DFT results

Within PET-OMAD-S (machine-learned potential), Al5Ru2Ta [I4/mmm, tetragonal] (pressure: 6 GPa) is found to have a bulk modulus B of 173 GPa.
Within GGA-PBEsol, SnNa2MgS4 [I-4, tetragonal] is found to have a bulk modulus B of 25 GPa.
Within PET-OMat-S (machine-learned potential), BeHgCd2Te4 [Cm, monoclinic] is found to have a bulk modulus B of 38 GPa.
PbSn2Ti3Zr3 [P-62m, hexagonal] was studied in PET-OMat-S (machine-learned potential), where its bulk modulus B equals 106 GPa.
Within PET-OMAD-S (machine-learned potential), In6PSb5 [Pmm2, orthorhombic] is found to have a bulk modulus B of 44 GPa.
Within MACE-MPA-0 (machine-learned potential), NiCuYGe2 [I-4m2, tetragonal] is found to have a bulk modulus B of 108 GPa.
Within Stillinger-Weber (force field), Hg4Cd2Se3Te3 [P3m1, trigonal] is found to have a bulk modulus B of 47 GPa.
Within GGA-PBEsol, MgP2O6 (magnesium metaphosphate) [P-31m, trigonal] is found to have a bulk modulus B of 178 GPa.
Within LDA, TiCo4Pt [F-43m] is found to have a bulk modulus B of 232 GPa.
WTaHf2S8 [P3m1, trigonal] was studied in r2SCAN+rVV10, where its bulk modulus B equals 44 GPa.
Within PET-OMAD-S (machine-learned potential), LuLiSn2 [P4/nmm] (on the lattice of LuZnSn2) is found to have a bulk modulus B of 57 GPa.
Ni4CuCo3 [Cm, monoclinic] was studied in EAM (force field), where its bulk modulus B equals 174 GPa.
Zr4FeNiAs2 [Pm] was studied in MACE-MPA-0 (machine-learned potential), where its bulk modulus B equals 130 GPa.
Within PET-OMat-S (machine-learned potential), AlGdH6 [R-3m, rhombohedral] is found to have a bulk modulus B of 67 GPa.
Within GGA-PBEsol, Pt6Ta7 [R-3m, rhombohedral] is found to have a bulk modulus B of 270 GPa.
Within PET-MAD-S 1.6 (machine-learned potential), Ba7Sc3N2 [I4/mmm] is found to have a bulk modulus B of 21 GPa.